Computed values

orthorhombic Sr2Ca3In2N3 [Cmmm], wavelength: 1064, thickness: 10; r²SCAN+rVV10, for the best-conducting or the mean polarisation (remark: above a zero of ε1 at 2.41 eV that is too damped to count); energy of the lowest-lying plasmon mode for the most conducting or the mean polarization 11.18 eV
tetragonal MgAu2 [I4/mmm]; r²SCAN, for the best-conducting or the mean polarisation; energy of the lowest-lying plasmon mode for the most conducting or the mean polarization 2.93 eV
orthorhombic SrPtGa [Pnma]; r²SCAN, for the best-conducting or the mean polarisation; energy of the lowest-lying plasmon mode for the most conducting or the mean polarization 12.19 eV
hexagonal In2TaMoS4 [P-6m2]; r²SCAN, for the best-conducting or the mean polarisation; energy of the lowest-lying plasmon mode for the most conducting or the mean polarization 1.90 eV
orthorhombic Sr3In2Ge [Cmcm]; r²SCAN+rVV10, for the best-conducting or the mean polarisation; energy of the lowest-lying plasmon mode for the most conducting or the mean polarization 11.01 eV
tetragonal SrIn4 [I4/mmm], wavelength: 300, thickness: 10; PBEsol, for the best-conducting or the mean polarisation; energy of the lowest-lying plasmon mode for the most conducting or the mean polarization 10.58 eV
monoclinic Y6B7F6 [C2/m]; r²SCAN+rVV10, for the best-conducting or the mean polarisation (remark: above a zero of ε1 at 0.70 eV that is too damped to count); energy of the lowest-lying plasmon mode for the most conducting or the mean polarization 13.04 eV
cubic LiGeSb [F-43m]; r²SCAN, for the best-conducting or the mean polarisation; energy of the lowest-lying plasmon mode for the most conducting or the mean polarization 5.01 eV
hexagonal SrZn [P63/mmc]; r²SCAN, for the best-conducting or the mean polarisation; energy of the lowest-lying plasmon mode for the most conducting or the mean polarization 8.99 eV
rhombohedral Li9Hg [R-3m], wavelength: 555, thickness: 10; PBEsol, for the best-conducting or the mean polarisation; energy of the lowest-lying plasmon mode for the most conducting or the mean polarization 6.95 eV
hexagonal LiSrTl [P63/mmc], wavelength: 300, thickness: 10; PBEsol, for the best-conducting or the mean polarisation; energy of the lowest-lying plasmon mode for the most conducting or the mean polarization 4.61 eV
tetragonal YCu2Sn2 [P4/nmm]; r²SCAN, for the best-conducting or the mean polarisation; energy of the lowest-lying plasmon mode for the most conducting or the mean polarization 13.50 eV